Computed values

HSE06 run on a Ge vacancy near the interface of GeO2 on Ge(001), 5.1 Å into the Ge from interface 1, at a site bonded to 4 Ge (remark: one site in one model; one charge is only metastable; not converged with the cell's size; this method missed its lab check) finished: (-2/-3) charge transition level above the a-GeO2 VBM = 4.32 eV, depth of the (-2/-3) defect level below the conduction band edge of amorphous GeO2 = 0.86 eV